Calculated properties

At the HSE06-D3(BJ)//r2SCAN+rVV10 level, the reaction Zn-O-H* + AlMe3 → Zn-O-AlMe2* + CH4 (next cycle's ligand exchange; following O-H* + ZnMe2 → O-ZnMe* + CH4 and then O-ZnMe* + H2O → O-Zn(OH)* + CH4; the grafted Zn is bonded to one O and one OH of the surface) on α-cristobalite SiO2(101) with a single-silanol surface concentration of 4.9 × 10¹⁴ cm⁻² (A_cell = 1.63 nm²) (remark: not checked against measurements) shows a ΔE_ads of the pre-reaction complex (negative when bound) of -1.81 eV, a ΔE from infinitely separated reactants to infinitely separated products of -2.08 eV and a net energy change for adsorption plus surface reaction, starting from separated reactants and excluding product desorption of -1.99 eV.